DFT results

trivalent Si center back-bonded to two Si atoms and one O atom near the Si(001)/Al2O3 interface, 0.6 Å into the Si from interface 1, the upper (001) face of Si against Al2O3, total charge +1, reaction: Si-H + H in a bond of the channel → bare Si + H2 by HSE (remark: one path at one site in one model; an end point may not be fully relaxed; the path dips below its end; this method missed its lab check) → reaction energy (final less initial state) 0.24 eV
near-interface V_O, monoclinic HfO2(001) on amorphous SiO2, 2.2 Å into the amorphous SiO2 from interface 1, total charge 0, reaction: Si-Si + H2O → Si-OH + H-Si by r²SCAN (remark: one path at one site in one model; an end point may not be fully relaxed; may include a change elsewhere in the stack; not checked against measurements) → reaction energy (final less initial state) -1.09 eV
regular Ge–Ge pair bond in the near-interface region of GeO2 on Ge(001), 1.1 Å into the Ge from interface 1, total charge 0, reaction: among the atoms of Ge-Ge + NH3, a step that breaks Ge-Ge, Ge-Ge, Ge-N and N-H and forms Ge-H, Ge-N and Ge-H by r2SCAN+rVV10 (remark: one path at one site in one model; not checked against measurements) → reaction energy (final less initial state) 2.59 eV
silicon dangling bond with two Si neighbors and one O neighbor, near the interface of a HfO2/SiO2 bilayer on Si(001), 0.6 Å into the Si from interface 1, the upper (001) face of Si against SiO2, total charge 0, reaction: Si-H + H′2 → Si-H′ + HH′ by RPBE (remark: one path at one site in one model; the same calculation in HSE06 missed its lab check) → reaction energy (final less initial state) -0.52 eV
a Si dangling bond (backed by two O and one Si) near the interface of SiO2 on Si(110), 1.4 Å into the amorphous SiO2 from interface 1, total charge 0, reaction: Si-H → H in one of that atom's back bonds by RPBE (remark: one path at one site in one model; the bonds that change differ from those named; the same calculation in HSE06 missed its lab check) → reaction energy (final less initial state) 1.62 eV
near-interface Ga dangling bond with three N back-bonds at Si3N4 on both polar faces of GaN, 0.6 Å into the GaN from interface 1, the Ga face, (0001), of GaN against Si3N4, total charge 0, reaction: among the atoms of Ga-H + HF, a step that breaks Ga-H, Ga-F, Si-F and N-H and forms Ga-F and H-H by RPBE (remark: one path at one site in one model; not checked against measurements) → reaction energy (final less initial state) 0.35 eV
vacant O site near the boundary between non-crystalline SiO2 and non-crystalline InGaZnO4 (model 2), 5.4 Å into the amorphous SiO2 from interface 1, total charge 0, reaction: Si-Si + a free H atom → Si• + H-Si, or a bridge of H by RPBE (remark: one path at one site in one model; the start was held apart, and is no minimum; not checked against measurements) → reaction energy (final less initial state) -1.19 eV
a regular O atom near the interface of amorphous Al2O3 on amorphous InGa3Zn2O8, 0.8 Å into the amorphous InGa3Zn2O8 from interface 2, total charge +1, reaction: O-H → H on another O, sought towards the channel's middle by HSE (remark: one path at one site in one model; an end point may not be fully relaxed; the path dips below its start; the reactants have a lower arrangement; not checked against measurements) → reaction energy (final less initial state) -0.35 eV
V_O near the a-Al2O3/bixbyite-In2O3(001) interface, 0.1 Å into the amorphous Al2O3 from interface 1, total charge +2, reaction: H in the O vacancy + H on a nearby anion → the vacancy + H2 by r²SCAN (remark: one path at one site in one model; an end point may not be fully relaxed; may include a change elsewhere in the stack; the path dips below its end; the reactants have a lower arrangement; not checked against measurements) → reaction energy (final less initial state) -0.17 eV
host Hf-O bond close to the interface of an amorphous HfO2 film on amorphous In2O3, 2.0 Å into the amorphous HfO2 from interface 1, total charge 0, reaction: Hf-O + H2 → Hf-H + H-O by HISS (remark: one path at one site in one model; an end point may not be fully relaxed; the path dips below its end; the products have a lower arrangement; not checked against measurements) → reaction energy (final less initial state) 0.66 eV
Si2N2O/Si(001) interface with a nearby nitrogen vacancy, 4.3 Å into the amorphous Si2N2O from interface 1, total charge +1, reaction: among the atoms of the N vacancy + H2, a step that breaks Si-Si and H-H and forms N-Si, Si-H, Si-H and Si-H by HSE (remark: one path at one site in one model; the H2 is bound to the site; not checked against measurements) → reaction energy (final less initial state) -0.98 eV
regular Si–Si pair bond in the near-interface region of Si4O5N2 on Si(001), 1.0 Å into the Si from interface 1, total charge +1, reaction: among the atoms of Si-H-Si, a step that breaks Si-H and Si-H and forms Si-Si and O-H by HISS (remark: one path at one site in one model; the products have a lower arrangement; not checked against measurements) → reaction energy (final less initial state) 1.36 eV